Calculated properties

r²SCAN+rVV10 predicts that Br1 C1 Ta1 [Pmmn] has a mass density of 7.53 g cm⁻³, an energy relative to the most stable decomposition products of 233 meV atom⁻¹, an E_coh of 6.41 eV atom⁻¹ and a density of states at the Fermi level of 0.00 per eV per atom.